According to HSE06, half-Heusler YPdBi(100) surface (F-43m) (YBi termination above Pd, from the bulk band edges) has an EA of 3.02 eV.
According to r2SCAN, ZnBeSe2(100) surface (Pmc2_1) (ZnSe termination above BeSe, from the bulk band edges) has an EA of 2.76 eV.
According to HSE06, the (010) surface of Y4C7 (P21/c) (ending in Y over Y and C, from the bulk band edges) has an EA of 2.55 eV.
At the r2SCAN level, the (001) surface of Ag2CdSiSe2S2 (C2) (ending in half a plane of Cd over Se, from the bulk band edges) shows an EA of 4.46 eV.
At the r2SCAN level, the (100) surface of Al2GeO5 (Cmcm) (ending in Al2GeO5 over Al2GeO5, from the bulk band edges) shows an EA of 2.37 eV.
According to r2SCAN, the (10-11) surface of CsPb(CO3)F (P-6m2) (ending in 2 O over C, from the bulk band edges) has an EA of 1.60 eV.
At the r2SCAN level, cristobalite-type BAsO4(112) surface (O termination above BAs, from the bulk band edges) shows an EA of 5.32 eV.
According to HSE06, α-B2O3(01-11) surface (BO2 termination above O, from the bulk band edges) has an EA of 1.11 eV.
At the r2SCAN level, the (111) surface of antiferroelectric NaCN (Pmmn) (ending in C over Na, from the bulk band edges) shows an EA of 1.44 eV.
According to HSE06, orthorhombic HgO(011) surface (O termination above 2 Hg, from the bulk band edges) has an EA of 4.78 eV.
According to HSE06, Mg3Te2Se(010) surface (Cc) (MgTeSe termination above Mg, from the bulk band edges) has an EA of 3.20 eV.
At the r2SCAN level, Ca2Ru3O8(100) surface (C2/m) (Ca termination above 2 O, from the bulk band edges) shows an EA of 2.51 eV.
According to HSE06, BaCoF4(010) surface (Cc) (F termination above F and Ba, from the bulk band edges) has an EA of 1.80 eV.
According to r²SCAN+U, the (001) surface of Ca5FeSi6O18 (P-1) (ending in Si over 2 O, from the bulk band edges) has an EA of 2.14 eV.
According to r2SCAN, Sr3Ga3Ge2NbO14(10-10) surface (P321) (O termination above Sr, from the bulk band edges) has an EA of 3.27 eV.
At the HSE06 level, the (010) surface of La2NCl3 (Ibam) (ending in Cl over La, from the bulk band edges) shows an EA of 2.47 eV.
According to r2SCAN, Ba3Y4O9(10-11) surface (R32) (O termination above O and Ba, from the bulk band edges) has an EA of 0.87 eV.
At the r²SCAN+rVV10 level, PtGeSeS2(20-1) surface (C2/m) (Se termination above Pt, from the bulk band edges) shows an EA of 4.51 eV.
At the HSE06 level, the (110) surface of Al2GeTe (I-42d) (ending in Al over GeTe, from the bulk band edges) shows an EA of 3.60 eV.
At the HSE06 level, the (10-10) surface of γ-MnS (P63mc) (ending in MnS over MnS, from the bulk band edges) shows an EA of 2.93 eV.
At the HSE06 level, 2H-AuAlO2(10-10) surface (P6_3/mmc) (AuO2 termination above 2 Al, from the bulk band edges) shows an EA of 3.75 eV.
At the HSE06 level, CaLa2PtO6(10-1) surface (P2_1/c) (O termination above O, O and La, from the bulk band edges) shows an EA of 1.46 eV.
At the HSE06 level, CsMgCl3·6H2O(001) surface (C2/c) (a half layer of CsCl2 termination above H, from the bulk band edges) shows an EA of 1.39 eV.
At the HSE06 level, γ-orthorhombic B(001) surface (B termination above B and 3 B, from the bulk band edges) shows an EA of 2.95 eV.